Task: estimate the GGA-PBEsol result for Ir (fcc) sigma-9 (221)[1-10] symmetric tilt boundary containing Al (one solute atom per 0.89 nm²) (remark: the same calculation in r2SCAN missed its lab check).
Answer: impurity segregation energy from substitutional solution in bulk iridium, energetically most favourable site (negative if bound) -0.13 eV